DFT results

According to PBEsol, ZrPtNi4 (F-43m, cubic) (at 2.5 GPa) (remark: without LO-TO splitting) has a highest zone-center phonon of 395 cm⁻¹.